Task: estimate the ωB97M-V//ωB97X-D3(BJ) result for the oxidative addition reaction PtCl2(CO)2 + Cl2 → PtCl4(CO)2 in the gas phase (remark: this method missed its lab check on transition metals' reaction enthalpies; the path may end in a higher isomer of the product).
Answer: reaction enthalpy at 298 K -16.3 kJ/mol, Gibbs energy of reaction at 100 °C and 1 bar 45.9 kJ/mol, Gibbs energy of reaction at 200 °C and 1 bar 62.9 kJ/mol, Gibbs energy of reaction at 300 °C and 1 bar 79.8 kJ/mol and Gibbs energy of reaction at 400 °C and 1 bar 96.5 kJ/mol

Task: estimate the ωB97M-V//ωB97X-D3(BJ) result for the protonolysis reaction W(NH2)Cl4(g) + NH3(g) → W(NH2)2Cl3(g) + HCl(g) (remark: this method missed its lab check on transition metals' reaction enthalpies; strong spin-orbit coupling is left out).
Answer: reaction enthalpy at 298 K 9.4 kJ/mol, Gibbs energy of reaction at 100 °C and 1 bar 12.8 kJ/mol, Gibbs energy of reaction at 200 °C and 1 bar 13.3 kJ/mol, Gibbs energy of reaction at 300 °C and 1 bar 13.5 kJ/mol and Gibbs energy of reaction at 400 °C and 1 bar 13.6 kJ/mol

Task: estimate the ωB97M-V//ωB97X-D3(BJ) result for the gas-phase abstraction ScCp2Cl + GeH3 → ScCp2 + GeH3Cl (remark: this method missed its lab check on transition metals' reaction enthalpies).
Answer: reaction enthalpy at 298 K 72.5 kJ/mol, Gibbs energy of reaction at 100 °C and 1 bar 71.3 kJ/mol, Gibbs energy of reaction at 200 °C and 1 bar 71.5 kJ/mol, Gibbs energy of reaction at 300 °C and 1 bar 71.9 kJ/mol and Gibbs energy of reaction at 400 °C and 1 bar 72.4 kJ/mol

Task: estimate the CCSD(T)//ωB97X-D3(BJ) result for the gas-phase protolysis Sn(CH3)(NH2)3 + NH3 → Sn(NH2)4 + CH4.
Answer: reaction enthalpy at 298 K -23.9 kJ/mol